Simulation summary

With GGA-PBEsol, we obtain for B₄As₃Sb (Cm) (-3% biaxial strain in the (001) plane) (remark: doubtful) a mean high-frequency relative permittivity of 10.26 and an isotropically averaged refractive index n(λ → ∞) of 3.203. With GGA-PBE, we obtain for GaAs (at 4 GPa) (remark: doubtful) a mean high-frequency relative permittivity of 14.52. In experiments on GaAs (F-43m) at ambient pressure, the electronic permittivity is 10.9 (used at 9-11 um). Calculations on CdZnS2 (P3m1) (+1.5% biaxial strain in the (0001) plane) with GGA-PBE (remark: doubtful) yield a mean high-frequency relative permittivity of 6.099 and an isotropically averaged refractive index n(λ → ∞) of 2.470. With PBE+D4, we obtain for monoclinic NaOH (P21/m) (+2% biaxial strain in the (001) plane, other dimensions held) a mean high-frequency relative permittivity of 2.389 and an isotropically averaged refractive index n(λ → ∞) of 1.546. Measurements on unstrained NaOH (orthorhombic, Cmcm) find a refractive index of 1.47 (at 589 nm, middle principal value).